DFT results

compound	space group	theory	remark	result
C13H10N4S5	C2	HSE06+D3(BJ)	doubtful: it includes the strain energy of another functional's geometry	formation energy per atom 0.13 eV atom⁻¹
Sr2TiBiS6	R-3	MACE-MPA-0 (machine-learned potential)	-	lowest zone-center optical phonon frequency (negative if imaginary) -89.75 cm-1